{"formula": "NbS₂Cl₂", "sg": "C2/m", "case": "-2.4% strain along [100], no Poisson relaxation", "xc": "r2SCAN+D3(BJ)", "average nearest-neighbor distance ⟨dNN⟩ [Å]": 2.314, "shortest S nearest-neighbour distance [Å]": 1.998, "longest S–neighbour distance in the first coordination sphere [Å]": 1.998}
{"formula": "CoCu", "sg": "P6̄m2", "case": "+2.25% biaxial strain parallel to (101̄0), zero out-of-plane strain", "xc": "DFT (PBEsol)", "average nearest-neighbor distance ⟨dNN⟩ [Å]": 2.475, "shortest Co nearest-neighbour distance [Å]": 2.475, "longest Co–neighbour distance in the first coordination sphere [Å]": 2.582}
{"formula": "MnPS3", "case": "sheet, +0.75% biaxial strain in its plane", "xc": "DFT (PBE)", "average nearest-neighbor distance ⟨dNN⟩ [Å]": 2.170, "z_max − z_min of the atomic positions [Å]": 3.232, "shortest S nearest-neighbour distance [Å]": 2.056, "longest S–neighbour distance in the first coordination sphere [Å]": 2.056}
{"formula": "MnCr2O4", "sg": "F-43m", "case": "+2% biaxial strain in the (001) plane, other dimensions held", "xc": "DFT (PBEsol)", "average nearest-neighbor distance ⟨dNN⟩ [Å]": 2.005, "shortest O nearest-neighbour distance [Å]": 1.997, "longest O–neighbour distance in the first coordination sphere [Å]": 2.038}
{"formula": "SrNi₂Ge₂", "sg": "I4/mmm", "case": "at the lattice parameters of LaNi₂Ge₂", "xc": "DFT (PBEsol)", "average nearest-neighbor distance ⟨dNN⟩ [Å]": 2.520, "mean distance between the strontium site and the 18 closest atoms [Å]": 3.255}
{"formula": "InGaAlSb₃", "sg": "P3m1", "case": "+2% strain along [11̄00], no Poisson relaxation", "xc": "DFT (PBEsol)", "average nearest-neighbor distance ⟨dNN⟩ [Å]": 2.693, "shortest Ga nearest-neighbour distance [Å]": 2.669, "longest Ga–neighbour distance in the first coordination sphere [Å]": 2.722}
{"formula": "MgCdGe₂O₄", "sg": "P4mm", "case": "at the lattice parameters of MgCdSn₂O₄", "xc": "rev-vdW-DF2", "average nearest-neighbor distance ⟨dNN⟩ [Å]": 2.100, "mean distance between the germanium site and the 4 closest atoms [Å]": 2.142}
{"formula": "MgO", "sg": "Fm-3m", "xc": "PBE+D3(BJ)", "remark": "doubtful", "average nearest-neighbor distance ⟨dNN⟩ [Å]": 2.102, "mean distance between the magnesium site and the 3 closest atoms [Å]": 2.102}
{"formula": "Ba₂ScNbO₆", "sg": "Amm2", "case": "at the lattice parameters of Sr₂ScNbO₆", "xc": "DFT (PBEsol)", "average nearest-neighbor distance ⟨dNN⟩ [Å]": 2.115, "mean distance between the barium site and the 12 closest atoms [Å]": 2.865}
{"formula": "NiP", "sg": "P63/mmc", "case": "on the lattice of NiAs", "xc": "DFT (PBE)", "average nearest-neighbor distance ⟨dNN⟩ [Å]": 2.455, "mean distance between the phosphorus site and the 6 closest atoms [Å]": 2.455}
{"formula": "TiSiO4", "sg": "P63", "case": "on the lattice of GeSiO4", "xc": "DFT (PBE)", "average nearest-neighbor distance ⟨dNN⟩ [Å]": 1.647}
{"formula": "AgAu₂N", "sg": "P4/mmm", "case": "+1% biaxial strain parallel to (001), zero out-of-plane strain", "xc": "DFT (PBEsol)", "average nearest-neighbor distance ⟨dNN⟩ [Å]": 2.127, "longest N–neighbour distance in the first coordination sphere [Å]": 2.166}